Computed values

compound	theory	remark	result
Au(111) (Fm3̄m) grown on BaAgSb(0001) (P6₃/mmc)	r²SCAN+rVV10	this method failed a lab check: work of separation	work of separation 0.925 J/m²
Sr(001) on Nb2C(01−12) (anti-CdI2 structure)	r²SCAN+rVV10	-	work of separation 1.45 J/m²; work of adhesion (at most twice the metal's surface energy) 0.837 J/m²; contact angle 0 degrees; spacing 2.30 Å
CaS(100) (Fm3̄m) grown on BaSnO₃(100) (Pm3̄m)	r²SCAN+rVV10	-	work of separation 2.01 J/m²; shortest distance across 2.46 Å; interface dipole 0.142 eV
YPd₃(100) (Pm3̄m) grown on CaZn₂P₂(0001) (P3̄m1)	r²SCAN+rVV10	this method failed a lab check: work of separation	work of separation 2.10 J/m²
GaSb(110) (F4̄3m) grown on LiC(011) (Immm)	r²SCAN+rVV10	-	work of separation 0.331 J/m²; shortest distance across 2.03 Å; interface dipole 1.48 eV
MoTe₂(001) (P2₁/m) grown on Hf(101̄0) (P6₃/mmc)	r²SCAN+rVV10	-	work of separation 1.79 J/m²; shortest distance across 2.77 Å; contact potential 0.618 eV
Sn(101) (I4₁/amd) grown on PrB₆(111) (Pm3̄m)	r²SCAN+rVV10	-	work of separation 0.967 J/m²; shortest distance across 2.42 Å; contact potential 0.0264 eV
TiN(100) (Fm3̄m) grown on BaZrO₃(100) (Pm3̄m), coincidence cell 2	r²SCAN+rVV10	this method failed a lab check: work of separation	work of separation 0.912 J/m²
Cmcm TiSi2(010) on P6222 NbSi2(10-11)	r²SCAN+rVV10	-	work of separation 3.23 J/m²; shortest distance across 2.36 Å; contact potential -0.294 eV
MgAu(110) (Pm3̄m) grown on Sr₂Nb₂O₇(010) (Cmc2₁)	r²SCAN+rVV10	this method failed a lab check: work of separation	work of separation 0.858 J/m²
Ta₂AlC(0001) (P6₃/mmc) grown on Cu(110) (Fm3̄m), coincidence cell 3	r²SCAN+rVV10	-	work of separation 4.21 J/m²; shortest distance across 2.45 Å; contact potential 0.596 eV
Al₃Sc(111) bonded to CaF₂(111)	r²SCAN+rVV10	this method failed a lab check: a work of adhesion's change between two substrates	work of separation 0.450 J/m²; work of adhesion (at most twice the metal's surface energy) 0.449 J/m²; contact angle 135 degrees